{"compound": "amorphous Sn36In35Zr17Zn12 oxide", "method": "DFT (r2SCAN)", "remark": "a learned potential made the glass", "static k value": 15.7}
{"compound": "a-Ge₂₆Sb₃₅Se₃₉", "method": "r2SCAN+rVV10", "remark": "a learned potential made the glass", "density (d) [g/cm^3]": 5.273, "Young's modulus E [GPa]": 28.2, "mean coordination": 2.93, "average bond length [angstrom]": 2.614, "formation energy per atom (E_form) [eV atom⁻¹]": -0.0610}
{"compound": "amorphous 86.5SiO₂·9.4ZrO₂·4.2Al₂O₃", "method": "r2SCAN with HSE06's shift", "remark": "a learned potential made the glass", "calculated Tauc bandgap E_g [eV]": 6.36, "refractive index at 633 nm": 1.500}
{"compound": "amorphous Si29As20Se51", "method": "r2SCAN with HSE06's shift", "remark": "a learned potential made the glass", "refractive index at 1550 nm": 2.428}
{"compound": "amorphous Al34Hf31Zr22La13 oxynitride with 13% N", "method": "r2SCAN with HSE06's shift", "remark": "a learned potential made the glass", "calculated Tauc bandgap E_g [eV]": 4.09, "refractive index at 633 nm": 2.065}
{"compound": "amorphous 54.6Al₂O₃·31.9SiO₂·13.4La₂O₃", "method": "r2SCAN with HSE06's shift", "remark": "a learned potential made the glass", "refractive index at 633 nm": 1.715}
{"compound": "amorphous 53.8Bi₂O₃·46.2TeO₂", "method": "r2SCAN+rVV10", "remark": "a learned potential made the glass", "density (d) [g/cm^3]": 7.646, "Young's modulus E [GPa]": 40.5, "mean cation coordination number": 4.99, "average bond length [angstrom]": 2.229, "formation energy per atom (E_form) [eV atom⁻¹]": -1.26}
{"compound": "a-Si₀.₆₄Al₀.₃Ti₀.₀₆O₁.₆₆₂N₀.₁₂₅", "method": "hybrid DFT (HSE06)", "remark": "a learned potential made the glass", "calculated energy gap including band tails [eV]": 3.79}